Formula & Method & Result \\
\hline
NbN on 1.4 nm HfO2 and 0.8 nm SiO2, oxygen plane with 3 N, contact plane with 4 W, second plane with 4 C & PBE & work of separation W_sep 6.32 J/m² \\
TiC on 2.9 nm HfO2 and 0.4 nm SiO2, oxygen plane with 3 N, contact plane with 4 Ga, second plane with 3 B & PBEsol rigid separation & work of separation W_sep 4.75 J/m² \\
Al on ZnSe-capped GaAs(110) (cap thickness: 2 atomic layers) & PBEsol & work of separation W_sep 1.11 J/m² \\
Y3Si5/Si junction with La-first stacking and a doping level of 2.5 × 10²⁰/cm³ & PBEsol & work of separation W_sep 2.96 J/m²; Fermi-level depth (in the slab's own bands) 0.00 eV \\
Cu Σ5(310) grain boundary co-doped with O and Y & VASP (PBEsol) & work of separation W_sep 1.50 J/m²; mean solute segregation energy -2.52 eV per solute; embrittling potency of the solute 0.870 eV per solute \\
Σ5(210) symmetric tilt grain boundary of Cu doped with S & our DFT code (PBE) & work of separation W_sep 1.82 J/m²; mean solute segregation energy -1.24 eV per solute; E_seg (weakest-bound solute) -1.24 eV; grain boundary excess volume per unit area 0.794 angstrom \\
HfN-gated stack (high-k: 2.6 nm HfO2, IL: 0.4 nm SiO2) with 2 N in the O plane & PBEsol & work of separation W_sep 6.06 J/m² \\
Ag Σ5(210) grain boundary co-doped with B and Y & PBE & work of separation W_sep 1.52 J/m²; E_seg (weakest-bound solute) -0.934 eV; grain boundary excess volume per unit area 1.00 angstrom \\
Ir on BO2-ended BaZrO3 at −1% strain, with Ca and Ge in its skin, Ru first & PBEsol & work of separation W_sep 3.80 J/m² \\
Ir-first type-A CoSi2 contact to 3 × 10²⁰ cm⁻³ doped Si with 1/3 monolayer of B in atomic plane 2 & our DFT code (PBE) & work of separation W_sep 2.27 J/m²; Fermi-level depth (in the slab's own bands) 0.00 eV; log10 of the p-type specific contact resistivity -8.81 Ω cm² \\
TiN on 2.1 nm HfO2 and 0.5 nm SiO2, cap plane with 1 Y, oxygen plane with 1 N, contact plane with 4 Hf, second plane with 2 vacant & PBE & work of separation W_sep 5.84 J/m² \\
W Σ5(210) with B and C & VASP (PBEsol) & work of separation W_sep 6.18 J/m²; grain boundary excess volume per unit area 0.715 angstrom \\
Cu Σ5(210) with B and Nb & PBE & work of separation W_sep 2.98 J/m²; embrittling potency of the solute -0.589 eV per solute; E_seg (weakest-bound solute) -2.06 eV; grain boundary excess volume per unit area 0.951 angstrom \\
Zr3Si5/Si (3/3 Al in plane 1, doping 3 × 10²⁰ cm⁻³) & PBE & work of separation W_sep 2.09 J/m² \\
Au Σ5(210) grain boundary co-doped with Ca and Y & our DFT code (PBE) & work of separation W_sep 1.65 J/m²; mean solute segregation energy -0.613 eV per solute; grain boundary excess volume per unit area 1.70 angstrom \\
gate stack of MoC, 1.8 nm of HfO2 and 0.7 nm of interfacial SiO2 with 2 aluminum atom(s) incorporated in the cap plane and 2 nitrogen atom(s) in the oxygen plane & PBEsol & work of separation W_sep 6.94 J/m² \\
WC on 2.6 nm HfO2 and 0.4 nm SiO2, cap plane with 1 Y, oxygen plane with 2 N & PBEsol rigid separation & work of separation W_sep 6.93 J/m² \\
Ir Σ5(210) GB + 2Zr & PBE & work of separation W_sep 4.84 J/m²; mean solute segregation energy -1.33 eV per solute; embrittling potency of the solute -0.216 eV per solute; E_seg (weakest-bound solute) -1.39 eV \\
Pt/InP(110) interface with an interlayer of H & PBEsol & work of separation W_sep 2.43 J/m² \\
Ca on MgS-capped InP(110) (cap thickness: 1 atomic layers) & PBEsol & work of separation W_sep 1.20 J/m² \\
Ru Σ7(21-30) GB + B + Nb & VASP (PBEsol) & work of separation W_sep 5.75 J/m²; mean solute segregation energy -1.79 eV per solute; embrittling potency of the solute -0.011 eV per solute \\
Rh on GaP(110) & PBEsol & work of separation W_sep 5.54 J/m²; index of interface behavior S 0.083 \\